* monoclinic SnSi2O6 [C2, #5], neutral O-site vacancy (V_O) (site 3 of 3), simulation box of 36 atoms: RPBE computed largest eigenvalue gap in the neighborhood of the Fermi level 3.328 eV, computed E_gap (HOMO-LUMO) 3.328 eV
* tetragonal WGe2 [I4/mmm, #139], neutral antisite W on the Ge sublattice (W_Ge), simulation box of 27 atoms: r²SCAN+rVV10 density of states within about 0.4 eV of the Fermi energy 0.309 states/eV per atom
* hexagonal ordered W0.75Mo0.25S2 [P-6m2, #187], neutral S-site vacancy (V_S) (site 4 of 4), simulation box of 48 atoms: PBE+D3(BJ) average nearest-neighbor outward relaxation at the defect site -0.046 Å, maximum atomic displacement in the host lattice 0.052 Å
* zinc-blende CdTe [F-43m], (110) surface, 4.7 Å film: LAK (remark: doubtful: it includes the strain energy of another functional's geometry) surface energy σ 0.2 J/m^2
* Hf2ZrS6 [C2/m], sheet, 1 layer: DFT-LDA computed Eg 1.0 eV
* orthorhombic TaV2Mn3Sn2 [Amm2, #38]: GGA-PBE (remark: doubtful: it includes the strain energy of another functional's geometry) formation energy referenced to the P-6m2 phases of V3Mn3Sn2 and Ta3Mn3Sn2 2.390 meV atom⁻¹
* Lu2NbVO8 [I-4], neutral Li interstitial, 24-atom cell, from the pure elements: GGA-PBEsol formation energy -0.3 eV
* IrPtGeSi [Pmc21]: PET-OMAD-S (machine-learned potential) cell volume per atom 15 Å^3/atom
* MgGePAs [R3m]: PBE+D3 (remark: doubtful: it includes the strain energy of another functional's geometry) formation enthalpy -0.1 eV atom⁻¹
* Ag [Fm-3m]: BLYP density of states within about 0.2 eV of the Fermi energy 0.277 states/eV per atom, mean Fermi velocity ⟨vF⟩ 14.29 10⁵ m/s
* cubic V [Im-3m, #229]: BLYP density of states within about 0.4 eV of the Fermi energy 1.702 states/eV per atom
* zinc-blende SiC, P replacing Si (P_Si), site fraction 1/16: PBE+D3(BJ) (remark: doubtful: it includes the strain energy of another functional's geometry) energy of substitution 1.4 eV
* monoclinic CaCdBi4O12 [Pm, #6]: mBJ hole effective mass (harmonic mean over directions) 2.301 m_0
* W2Mo [Fmmm], (001) surface, 13.4 Å film: GGA-PBEsol work function φ 4.9 eV
* Bi2Se3 [Pnma], (100) surface, 11.7 Å film: GGA-PBEsol electron affinity 4.4 eV
* orthorhombic In3PAsSb [Imm2, #44]: r²SCAN+rVV10 cell volume per atom 29 Å^3/atom
* tetragonal HfO2, (100) facet, t_film = 10.8 Å: PW91 (remark: doubtful: it includes the strain energy of another functional's geometry) surface energy σ 1.3 J/m^2
* orthorhombic ordered MoAs0.5P0.5 [Pmc2_1, #26], (010) facet, t_film = 19.2 Å: PBE+rVV10L density of states within about 0.2 eV of the Fermi energy 0.645 states/eV per atom
* tetragonal RuIrSi2 [P4/mmm, #123], (110) facet, t_film = 19.0 Å: r²SCAN work function φ 4.8 eV
* tetragonal ordered Sn0.125Si0.875 [P-4m2, #115], P replacing Si (P_Si) (site 3 of 4), site fraction 1/28: GGA-PBE lattice constant a 3.975 Å, unit cell dimension c 11.10 Å, average distance from the dopant site to its 4 nearest neighbors 2.367 Å, ΔV_atom/V_atom -0.792 %
* Si2CGe [R3m], P substituting for C, 1 in 7: rev-vdW-DF2 density of states within about 0.4 eV of the Fermi energy 0.186 states/eV per atom
* tetragonal CuO [P4_2/mmc, #131], Ag replacing Cu (Ag_Cu), doped with 12.5% silver: GGA-PBE unit cell dimension c 5.194 Å, average distance from the dopant site to its 4 nearest neighbors 2.174 Å, ΔV_atom/V_atom 4.094 %
* rhombohedral Sn4As3 [R-3m, #166], neutral Sn interstitial (Sn_i), simulation box of 28 atoms: r²SCAN density of states within about 0.4 eV of the Fermi energy 0.307 states/eV per atom
* rock-salt LiI, (110) facet, t_film = 8.5 Å: HSE06@PBE computed Eg 4.7 eV [experiment: bulk LiI (Fm-3m): band gap 5.9 eV]
* trigonal SrSnMoO6 [P312, #149]: GGA-PBEsol formation enthalpy -2.2 eV atom⁻¹
* Ir3Te4Se4 [P-1], neutral Ir-on-Te antisite (site 2 of 2), 33-atom cell, from the pure elements: GGA-PBEsol formation energy 2.4 eV
* Ti, thin (0001)-oriented layer, thickness ≈ 9 Å, Ag substituted for the outermost Ti: r²SCAN density of states within about 0.2 eV of the Fermi energy 0.957 states/eV per atom
* orthorhombic ordered Hf0.75Zr0.25O2 [Pmm2, #25], neutral Zr interstitial (Zr_i), 24-atom cell, chemical potentials of the pure elements: optB86b-vdW (remark: doubtful: it includes the strain energy of another functional's geometry) formation energy 3.0 eV
* monoclinic Al4HfZrC5 [Cm, #8], Cl replacing C (Cl_C) (site 5 of 5), site fraction 1/15: GGA-PBE density of states within about 0.4 eV of the Fermi energy 0.111 states/eV per atom
* Al3GaAs4 [P-43m]: MACE-MPA-0 (machine-learned potential) formation energy referenced to the F-43m phases of AlAs and GaAs -1.956 meV atom⁻¹
* Na3Ag2Cl5 [Immm], (010) surface, 11.0 Å film: PBE0+D3(BJ) electron affinity 2.1 eV
* hexagonal PbS [P6_3mc, #186], (10-10) facet, t_film = 3.6 Å: r²SCAN IP 4.4 eV [experiment: PbS (Fm-3m): ionisation energy 5 eV (photoemission threshold)]